DFT results

formula, symmetry, case, theory, result, experiment
ordered Ga0.5Al0.5N, P3m1, biaxially strained by -0.8% in the (0001) plane, PET-OMAD-S (machine-learned potential), lowest ω_opt(Γ) (< 0 if imaginary) 171.1 1/cm, -
Al2Ga3InN6, P-4m2, biaxially strained by +1.5% in the (001) plane, PBE, "lowest ω_opt(Γ) (< 0 if imaginary) 94.34 1/cm; relative permittivity εr (electronic contribution, averaged over directions) 6.100", -
Bi2Ag3, P-3m1, -, PBEsol, lowest ω_opt(Γ) (< 0 if imaginary) 58.89 1/cm, -
ZnCdSSe, P3m1, -, MACE-MPA-0 (machine-learned potential), lowest ω_opt(Γ) (< 0 if imaginary) 44.75 1/cm, -
sulphur, P3_121, biaxially strained by +1.6% in the (11-20) plane, PET-OMat-S+D3(BJ) (machine-learned potential), lowest ω_opt(Γ) (< 0 if imaginary) 127.0 1/cm, -
Zn4TeSe3, P-43m, -, PBEsol+D3, lowest ω_opt(Γ) (< 0 if imaginary) 47.78 1/cm, -
ordered CoP0.5As0.5, P-6m2, -, PET-OMat-S (machine-learned potential), lowest ω_opt(Γ) (< 0 if imaginary) 124.9 1/cm, -
MnCaF4, I4/mcm, -, SevenNet-l3i5 (machine-learned potential), lowest ω_opt(Γ) (< 0 if imaginary) -79.50 1/cm, -
Mg2AsH, P4/mmm, -, r2SCAN, lowest ω_opt(Γ) (< 0 if imaginary) 104.3 1/cm, -
elpasolite Cs2LiYCl6, Fm-3m, -, PBEsol, "lowest ω_opt(Γ) (< 0 if imaginary) 42.26 1/cm; relative permittivity εr (electronic contribution, averaged over directions) 3.073; orientationally averaged refractive index in the long-wavelength limit 1.753; birefringence (ne − no) 0.000", refractive index 1.81 (at 305 nm)
MgKSb, P4/nmm, biaxially strained by -1% in the (001) plane, PET-OMat-S (machine-learned potential), lowest ω_opt(Γ) (< 0 if imaginary) 73.50 1/cm, -
Co6VGe3Si3, P6mm, -, PET-OMat-S (machine-learned potential), lowest ω_opt(Γ) (< 0 if imaginary) -96.73 1/cm, -
Cr4InAuSe8, F-43m, -, MACE-MPA-0 (machine-learned potential), lowest ω_opt(Γ) (< 0 if imaginary) 47.56 1/cm, -
ordered CoGe0.25Si0.75, P2_1, -, SevenNet-l3i5 (machine-learned potential), lowest ω_opt(Γ) (< 0 if imaginary) 110.6 1/cm, -
BiGa2N3, P3m1, on the lattice of InGa2N3, PET-OMat-S (machine-learned potential), lowest ω_opt(Γ) (< 0 if imaginary) 25.93 1/cm, -
zinc-blende gallium(III) arsenide, -, biaxially strained by -2% in the (110) plane, PBE+D3, lowest ω_opt(Γ) (< 0 if imaginary) 269.8 1/cm, -
WTe2, -, sheet, PBE, lowest ω_opt(Γ) (< 0 if imaginary) 118.1 1/cm, -
ordered Zr0.5Hf0.5O2, P2/c, constrained to the ZrTiO4 lattice, PBE, lowest ω_opt(Γ) (< 0 if imaginary) -89.26 1/cm, -
aluminium niobate, Pnc2, "-2.25% (100) biaxial strain, out-of-plane dimension fixed", PBEsol, lowest ω_opt(Γ) (< 0 if imaginary) 132.8 1/cm, -
ordered Hg0.5Zn0.5Te, R3m, biaxially strained by +1% in the (0001) plane, rev-vdW-DF2, lowest ω_opt(Γ) (< 0 if imaginary) 22.15 1/cm, -
GeBiSbTe4, I-4m2, -, PET-OMAD-S (machine-learned potential), lowest ω_opt(Γ) (< 0 if imaginary) -91.65 1/cm, -
Ga3Al2P5, R3m, -, GFN1-xTB (tight binding), lowest ω_opt(Γ) (< 0 if imaginary) 51.56 1/cm, -
Sb2STe2, R3m, biaxially strained by +0.5% in the (0001) plane, PET-MAD-S 1.6+D3(BJ) (machine-learned potential), lowest ω_opt(Γ) (< 0 if imaginary) 51.70 1/cm, -
GaAuSTe, Pm, -, PET-OMat-S (machine-learned potential), lowest ω_opt(Γ) (< 0 if imaginary) 25.28 1/cm, -
Pt3FePd4, I4/mmm, -, PET-OMat-S (machine-learned potential), lowest ω_opt(Γ) (< 0 if imaginary) 56.38 1/cm, -
cadmoselite (cadmium(II) selenide), -, -, PBE, lowest ω_opt(Γ) (< 0 if imaginary) 35.07 1/cm, -
ZB indium(III) arsenide, -, biaxially strained by +2.4% in the (111) plane, GFN1-xTB (tight binding), lowest ω_opt(Γ) (< 0 if imaginary) 215.9 1/cm, -
HgCdSTe, P3m1, biaxially strained by +1% in the (0001) plane, PBEsol, lowest ω_opt(Γ) (< 0 if imaginary) 23.18 1/cm, -
germanium-II, -, -, GFN1-xTB (tight binding), lowest ω_opt(Γ) (< 0 if imaginary) 69.71 1/cm, -
pyrite-type MgTe2, Pa-3, -, LDA, lowest ω_opt(Γ) (< 0 if imaginary) 53.37 1/cm, -
magnesium germanium nitride, R3m, biaxially strained by +1.5% in the (0001) plane, r2SCAN, lowest ω_opt(Γ) (< 0 if imaginary) 157.0 1/cm, -
AgLuS2, I4_1/amd, biaxially strained by -1.6% in the (100) plane, PBEsol, lowest ω_opt(Γ) (< 0 if imaginary) -43.10 1/cm, -